NiAg (Pmma), spins ferromagnetic by PBEsol => formation enthalpy 0.3 eV atom⁻¹
Au$_{3}$VTe$_{4}$ (P$\bar{4}$2m, tetragonal) by rSCAN (remark: doubtful: it includes the strain energy of another functional's geometry) => formation enthalpy -0.1 eV atom⁻¹
ditantalum silicide (I4/mcm, tetragonal) by MACE-MPA-0 (machine-learned potential) => formation enthalpy -0.6 eV atom⁻¹; vs measured: formation enthalpy -125.6 kJ/mol (298 K)
TiFe$_{2}$Si$_{3}$ (Cmmm, orthorhombic) by PBEsol => formation enthalpy -0.4 eV atom⁻¹
cubic BiInRb2I6 (Fm-3m) by PBEsol => formation enthalpy -1.0 eV atom⁻¹
HfTiZr$_{2}$Pt$_{2}$Si$_{6}$ (Cm, monoclinic) by LDA (remark: doubtful: it includes the strain energy of another functional's geometry) => formation enthalpy -0.7 eV atom⁻¹
Mg$_{2}$Cd$_{2}$ZnTe$_{5}$ (Imm2, orthorhombic) by PET-OMat-S (machine-learned potential) => formation enthalpy -0.6 eV atom⁻¹
In$_{2}$Ga$_{4}$Te$_{3}$S$_{3}$ (Cm, monoclinic) by optB88-vdW => formation enthalpy -0.5 eV atom⁻¹
Hf5MoIr4 (P4/mmm) by MS0 => formation enthalpy -0.8 eV atom⁻¹
Zr$_{2}$Rh$_{4}$CoNi (Cmmm, orthorhombic) by PBEsol => formation enthalpy -0.6 eV atom⁻¹
V$_{2}$FeGa (Ama2, orthorhombic) by r2SCAN => formation enthalpy -0.1 eV atom⁻¹
Sn3Si3C4Ge2 (Cm) by LAK (remark: doubtful: it includes the strain energy of another functional's geometry) => formation enthalpy 0.6 eV atom⁻¹
SrCaPt6Al4 (P6/mmm) by HSE06 => formation enthalpy -1.2 eV atom⁻¹
Rb$_{2}$KCu$_{3}$Bi$_{2}$ (R$\bar{3}$m, rhombohedral) by MACE-MPA-0 (machine-learned potential) => formation enthalpy -0.1 eV atom⁻¹
Al6Si5 (R-3c) by PBEsol => formation enthalpy 0.1 eV atom⁻¹
Mn$_{4}$GaSi$_{3}$ (R3, rhombohedral) by r2SCAN => formation enthalpy -0.3 eV atom⁻¹
Ca$_{3}$CdZn$_{2}$N$_{2}$As$_{2}$ (Pm, monoclinic) by HSE06 => formation enthalpy -0.7 eV atom⁻¹
SnGe$_{2}$SiSe$_{8}$ (P$\bar{4}$, tetragonal) by PBEsol+D3 (remark: doubtful: it includes the strain energy of another functional's geometry) => formation enthalpy -0.3 eV atom⁻¹
FeCo4Sn5 (P4/mmm) by SevenNet-l3i5 (machine-learned potential) => formation enthalpy 0.1 eV atom⁻¹
SrTaO$_{3}$ (I4/mcm, tetragonal) by r2SCAN => formation enthalpy -3.2 eV atom⁻¹
Pd$_{5}$Li$_{2}$Sb (I4/mmm, tetragonal) by PET-OMat-S (machine-learned potential) => formation enthalpy -0.4 eV atom⁻¹
NiGe$_{3}$S$_{2}$Te$_{2}$ (R$\bar{3}$m, rhombohedral) by r2SCAN => formation enthalpy 0.0 eV atom⁻¹
Ba3Al2O6 (I4/mmm) by AM05 (remark: doubtful: it includes the strain energy of another functional's geometry) => formation enthalpy -2.7 eV atom⁻¹; vs measured: Ba3Al2O6 (Pa-3): formation enthalpy -845.58 kcal/mol, or -3.3334 eV/atom (298 K)
lanthanum dititanate (P2$_{1}$, monoclinic) by r2SCAN => formation enthalpy -3.6 eV atom⁻¹